First-principles data

We ran r2SCAN+rVV10 on Hf2Se3Te in P-3m1 (P-3m1 order with 25% unlike pairs) and found that its electronic density of states near the Fermi level (within about 0.4 eV) is 0.141 states/eV per atom.
We ran rev-vdW-DF2 on MoTiTa₂S₈ in Pmm2 (-0.5% (010) biaxial strain) and found that its electronic density of states near the Fermi level (within about 0.4 eV) is 0.616 states/eV per atom, its total energy per atom referenced to zero strain is 0.776 meV atom⁻¹ and its mean in-plane normal stress in the tension-positive convention is -1.202 GPa.
When Cu2OSe in P-6m2 (at 6 GPa) is calculated with DFT (PBE), the electronic density of states near the Fermi level (within about 0.4 eV) is 0.493 states/eV per atom, the spin polarisation in the vicinity of the Fermi level is -14.95 % and the maximum local spin moment is 0.167 Bohr magnetons.
We ran DFT (LDA) on PtNi3Ge2Si2 in Pm (-0.5% uniaxial strain along [010]) and found that its electronic density of states near the Fermi level (within about 0.4 eV) is 0.302 states/eV per atom.
We ran r2SCAN+rVV10 on Sn₂Si₆C₇Ge in P3m1 (+0.8% (0001) biaxial strain) and found that its electronic density of states near the Fermi level (within about 0.4 eV) is 0.091 states/eV per atom.
We ran DFT (r2SCAN) on Mn2AgAl in P4/mmm (no spin) and found that its electronic density of states near the Fermi level (within about 0.4 eV) is 1.538 states/eV per atom.
When Hf2VN3 in P21/m (spins ferromagnetic) is calculated with DFT (PBEsol), the electronic density of states near the Fermi level (within about 0.4 eV) is 0.446 states/eV per atom, the spin polarisation in the vicinity of the Fermi level is 15.04 % and the maximum local spin moment is 0.933 Bohr magnetons.
We ran DFT (LDA) on Ta4Co7Ge6 in Im-3m and found that its electronic density of states near the Fermi level (within about 0.4 eV) is 0.920 states/eV per atom, its spin polarisation in the vicinity of the Fermi level is 8.59 % and its maximum local spin moment is 0.328 Bohr magnetons.